DFT results

revPBE+D3(BJ) gives Cu substituting for Zn in ZnSb2O4 (P42/mbc) (1 in 4) a M<sub>tot</sub> per cell of 1 μB and a maximum local spin moment of 0.576 μB.
GFN1-xTB (tight binding) gives In<sub>3</sub>AsP<sub>2</sub> (Cmc2<sub>1</sub>) a S-wave velocity of the polycrystalline material of 2.069 km s⁻¹ and a θ<sub>D</sub> from elastic constants of 230.7 K.
PET-OMAD-S (machine-learned potential) gives the (0 1 0) surface plane of PtPdSi<sub>2</sub> (Pmn2<sub>1</sub>) (film 5.6 angstroms in thickness) a surface energy of 1.65 J m⁻².
MACE-MPA-0 (machine-learned potential) gives the (11-20) surface plane of ordered Ga<sub>0.4</sub>Al<sub>0.6</sub>As<sub>0.8</sub>Sb<sub>0.2</sub> (R3m) (film 8.1 angstroms in thickness) a surface energy of 0.55 J m⁻².